Simulation summary

Within BEEF-vdW on rescaled rev-vdW-DF2 geometries, Al-doped ferromagnetic Ni(100) (one Ni site substituted, 3.4 Å below the surface) (remark: the same calculation in rev-vdW-DF2 missed its lab check on pure metals) is found to have an E_f(Al_Ni) vs. solid Al and FM bulk Ni of -1.53 eV and a solute segregation energy (zero at the corresponding site 5.2 Å deep, negative where this site is more stable) of 0.04 eV.
Within one-shot HSE06 on r²SCAN+rVV10 orbitals and geometries, a free-standing (110) slab of polar orthorhombic (Pca21) HfO2 with 8 cation layers (36 Å² surface cell with 1 O chemisorbed on each side in a peroxide configuration, polar along [001]) (remark: this method missed its lab check; the k-mesh can miss a band edge) is found to have an ionisation energy from the bulk band edge (face with the higher vacuum level) of 9.31 eV and an ionisation energy from the bulk band edge (face with the lower vacuum level) of 7.48 eV.